Simulation summary

| compound | case | theory | remark | result |
|---|---|---|---|---|
| the transition state of the gas-phase protolysis RuCl4 + (CH3)3CNH2 → Ru((CH3)3CNH)Cl3 + HCl | singlet path | ωB97X-D3(BJ) | - | d(H–Cl) of the forming bond 1.36 Å; Mayer bond order of the developing hydrogen–chlorine bond 0.79 |
| Hf(CH3O)Cl3 + CH3OH → Hf(CH3O)2Cl2 + HCl protolysis transition state in the gas phase | singlet PES | ωB97X-D3(BJ) | - | d(H–Cl) of the forming bond 1.37 Å; Mayer bond order of the developing hydrogen–chlorine bond 0.76 |
| reactant complex (RC) of the protolysis In(NH2)2Cl(g) + NH3(g) → In(NH2)3(g) + HCl(g) | total electron spin 0 | ωB97X-D3(BJ) | - | H–Cl separation for the bond created by the reaction 3.10 Å; Mayer bond order of the new H–Cl bond made by the reaction 0.00 |
| intermediate in the formation of MoO(NH2NH)Cl2 and HCl from MoOCl3 and N2H4 by vapor-phase protonolysis | doublet, whose only reacting bonds are the old H-N and the new Mo-N, off the path | ωB97X-D3(BJ) | - | H–Cl separation for the bond created by the reaction 1.89 Å; Mayer bond order of the new H–Cl bond made by the reaction 0.31 |
| transition state of the gas-phase protolysis MoCp2Cl2 + HCOOH → Mo(HCOO)Cp2Cl + HCl | singlet PES | ωB97X-D3(BJ) | spin-contaminated | d(H–Cl) of the forming bond 1.94 Å; Mayer bond order of the developing hydrogen–chlorine bond 0.25 |